{"formula": "NiSiGe", "sg": "P4/nmm", "case": "1/1 superlattice", "xc": "PBEsol+DMFT", "maximum long-time d-shell magnetic moment in the paramagnetic phase [μ_B]": 0.025, "largest instantaneous d-electron local moment [μ_B]": 0.979, "mass enhancement m*/m": 1.078}
{"formula": "TaMoCoRh", "sg": "Pmmm", "xc": "HSE", "bulk modulus K [GPa]": 268}
{"formula": "SiP", "case": "sheet", "xc": "vdW-DF3-opt2", "ΔEf [eV atom⁻¹]": -0.08}
{"formula": "IrFe2Co2Ni", "sg": "P2", "case": "1/1 superlattice", "xc": "TASK", "magnetic moment [μB/atom]": 1.80}
{"formula": "CoNiAu2Cu2In2", "sg": "P-4m2", "case": "1/1 superlattice", "xc": "GGA-PBEsol", "remark": "not the ground state", "magnetic moment [μB/atom]": 0.06}
{"formula": "A-type Lu2O3", "xc": "GGA-PBEsol", "hole conductivity effective mass (directional harmonic mean) [m0]": 0.847}
{"formula": "NaSbSe2", "sg": "R-3m", "xc": "GGA-PBEsol", "cell volume per atom [A^3/atom]": 25.3}
{"formula": "LiHg2InSe2S2", "sg": "C2", "case": "1 + 1 superlattice", "xc": "DFT-LDA", "electron band mass [m0]": 0.08}